First-principles data

bare Ru(0001) versus methylated amorphous SiO₂ (SiOCH model) with 2.8 Si-CH₃ per nm² and 1.4 OH per nm², initial uptake of (1,3-cyclohexadiene)(p-cymene)ruthenium after the inhibitor acetic acid (100 Pa; a layer with a one-molecule gap in each cell wherever it stays, which leaves SiOCH with none), precursor at 10 Pa by transition-state theory on r²SCAN+rVV10 (no better than guessing on published processes) (remark: this method missed its lab check on sticking probabilities; first steps on ideal surfaces, not a film's selectivity; one patch of a glass that a learned potential made; the limits are for a further step that takes 1 s or no time; the slab may have a lower form; this approach missed its lab check on selectivity; uptake on Ru(0001) is rough; uptake on SiOCH may be too low) -> lower limit of log10 of the uptake-rate ratio Ru(0001)/SiOCH at 150 °C -7.3, lower limit of log10 of the uptake-rate ratio Ru(0001)/SiOCH at 250 °C -5.9, lower limit of log10 of the uptake-rate ratio Ru(0001)/SiOCH at 350 °C -4.8, maximum log10 ratio of uptake rates, Ru(0001) over SiOCH, at 150 °C (upper bound) -2.0, maximum log10 ratio of uptake rates, Ru(0001) over SiOCH, at 250 °C (upper bound) 0.9, maximum log10 ratio of uptake rates, Ru(0001) over SiOCH, at 350 °C (upper bound) 3.0